[ωB97M-V/SMD//B3LYP-D4] the second transition state in the aqueous cleavage of the In-O bond of In(OH)2(H2O)-OZn(OH)(H2O)2 (a cluster model of an oxide of In, Ga, Zn or Sn, such as IGZO or ITO) by oxalic acid, 3 further explicit waters, etchant at 1 mol/L, a path on which the metal first binds the new group; at this point: In-O forms: Wiberg bond order (WBO) of the indium–oxygen bond to the leaving group = 0.46, Wiberg bond index of the forming In–O bond = 0.08